Simulation summary

## SnGa4S7 (Pmn2_1, No. 31), 119Sn Mössbauer spectrum
DFT-r2SCAN results
isomeric shift of Sn referred to CaSnO3 or SnO2: 3.55 mm/s
Sn Mössbauer ΔE_Q: 1.27 mm/s
Sn-site V_zz: -14.7 ×10²¹ V/m²
EFG asymmetry (Sn): 0.49

## BaRh2Sn2 (I4/mmm), 119Sn Mössbauer spectrum
DFT-r2SCAN results
isomeric shift of Sn referred to CaSnO3 or SnO2: 1.89 mm/s
Sn Mössbauer ΔE_Q: -0.72 mm/s
Sn-site V_zz: 8.63 ×10²¹ V/m²
EFG asymmetry (Sn): 0.00

## SnMn3 (Fm-3m, No. 225), 119Sn Mössbauer spectrum
DFT-r2SCAN results
isomeric shift of Sn referred to CaSnO3 or SnO2: 1.48 mm/s
Sn Mössbauer ΔE_Q: 0.00 mm/s

## SnP2Se3S3 (R3, No. 146), 119Sn Mössbauer spectrum
r²SCAN+rVV10 results
isomeric shift of Sn referred to CaSnO3 or SnO2: 1.44 mm/s
Sn Mössbauer ΔE_Q: 0.09 mm/s
Sn-site V_zz: -1.09 ×10²¹ V/m²
EFG asymmetry (Sn): 0.00